Formula; Symmetry; Functional; Volume-normalised absorption cross-section of a small spherical particle in water over 400–700 nm [μm²/μm³]; Volume-normalised absorption cross-section of a small spherical particle in water over 700–1350 nm [μm²/μm³]
CrMnCoGe; F-43m; DFT-r2SCAN; 7.9; 3.1